First-principles data

r2SCAN ΔSCF on r2SCAN+rVV10 geometries gives a surface O atom (bonded to Si, and to Al of the adsorbate; 0.4 Å below the adsorbate-free surface's top heavy atom) beside the adsorbed product of the step Al-O-H* + HfCl4 → Al-O-HfCl3* + HCl (earlier: AlMe3 monomer binds at O-H and loses Me as CH4, then H2O replaces the grafted group's Me with OH, releasing CH4 (twice)) on α-cristobalite SiO2(101) slab with single (Q3) silanols at a coverage of 4.9 nm⁻² (adsorbed at a surface density of 0.61 × 10¹⁴ per cm²) (remark: its lab check passed, but had no case like this; the product may have lower forms) an O 1s BE (vs. E_vac of the adsorbate-free surface, one-point calibration to experiment) of 536.94 eV, an O 1s core-level shift with respect to the substrate line of -1.03 eV, an initial-state O 1s chemical shift referenced to the substrate signal of -0.98 eV and a ΔBE_final(O 1s) vs. substrate peak of -0.05 eV.
r2SCAN ΔSCF on r2SCAN+rVV10 geometries gives a surface O atom (bonded to H and 2 Hf, and to Mo of the adsorbate; donating an H bond to O; 0.5 Å below the adsorbate-free surface's top heavy atom) beside the adsorbed product of the step Mo(CO)6 → Mo(CO)5* + CO on hydroxylated (-111) surface of monoclinic HfO2 with 2.3 terminal and 2.3 bridging OH groups per nm² (adsorbed at a surface density of 0.76 × 10¹⁴ per cm²) (remark: its lab check passed, but had no case like this; the product may have lower forms) an O 1s BE (vs. E_vac of the adsorbate-free surface, one-point calibration to experiment) of 536.52 eV, an O 1s core-level shift with respect to the substrate line of 1.32 eV, an initial-state O 1s chemical shift referenced to the substrate signal of 0.84 eV and a ΔBE_final(O 1s) vs. substrate peak of 0.48 eV.
PBEsol ΔSCF on r2SCAN+rVV10 geometries gives a surface O atom (bonded to 2 Al, and to Si of the adsorbate; 0.4 Å above the adsorbate-free surface's top heavy atom) beside intact adsorbed SiHCl3 on bare (0001) surface of α-Al2O3 (adsorbed at a surface density of 0.73 × 10¹⁴ per cm²) (remark: its lab check passed, but had no case like this; at best metastable, as a reacted form is lower; a bond of the surface opens) an O 1s BE (vs. E_vac of the adsorbate-free surface, one-point calibration to experiment) of 537.26 eV and an O 1s core-level shift with respect to the substrate line of 1.80 eV.